{"compound": "orthorhombic barium zincate (BaZnO₂)", "space_group": "Cmcm, No. 63", "system": "free holes", "method": "HSE06+SOC", "S (300 K, doping 1e+18 cm⁻³) [μV/K]": 661, "S (300 K, doping 1e+19 cm⁻³) [μV/K]": 463, "S (300 K, doping 1e+20 cm⁻³) [μV/K]": 266, "S (300 K, doping 1e+21 cm⁻³) [μV/K]": 84}